Calculated properties

When NaRu2P2 (I4/mmm) is calculated with r²SCAN, the bulk modulus B is 102 GPa.
We ran r²SCAN on CaB2C2 (I4/mcm) and found that its calculated smallest direct gap is 1.03 eV.
When La3Mg2SbO9 (P-3c1) is calculated with r²SCAN, the V/N is 12.7 Å³/atom.
We ran r2SCAN+U on LiTiF3 (Fddd) and found that its net magnetization is 0.00 Bohr magnetons per atom.
When Mn2ZrSe4 (Cmmm) is calculated with r²SCAN, the highest magnetic moment on any atom is 4.36 μB, the saturation magnetisation μ_0M_s is 0.00 T and the energy of the lowest non-ferromagnetic order relative to the ferromagnetic state is -73 meV per magnetic atom.
We ran r2SCAN+U on KNa2Ni3O6 (Cm) and found that its mass density is 4.72 g/cm³ and its energy relative to competing phases is 22 meV atom⁻¹.
We ran r²SCAN on YBeZrN3 (Cmcm) and found that its ΔEf is -1.64 eV per atom.
We ran r2SCAN+rVV10 on CrTiO3 (P-1) and found that its mass density is 4.92 g/cm³ and its E_coh per atom is 6.28 eV per atom.
When BaSc2F8 (C2/m) is calculated with r²SCAN, the net magnetization is 0.00 Bohr magnetons per atom.
When Na2Ba2Ir2O9 (P-3m1) is calculated with r²SCAN, the mass density is 7.05 g/cm³, the energy relative to competing phases is 15 meV atom⁻¹ and the E_coh per atom is 4.77 eV per atom.
We ran r2SCAN+rVV10 on Rb2AcSe2 (R-3m) and found that its ΔEf is -1.65 eV per atom.
When CaAl2S4 (I-4) is calculated with r²SCAN, the V/N is 23.1 Å³/atom.
We ran r²SCAN on ScMg5Au4 (Pmn21) and found that its net magnetization is 0.00 Bohr magnetons per atom.
We ran r²SCAN on CrThSe3 (Pnma) and found that its V/N is 23.8 Å³/atom.
When Ruddlesden-Popper Ba4Zr3S10 (I4/mmm) is calculated with r2SCAN+rVV10, the net magnetization is 0.00 Bohr magnetons per atom.
When CaLaF5 (I-4m2) is calculated with r²SCAN, the net magnetization is 0.00 Bohr magnetons per atom.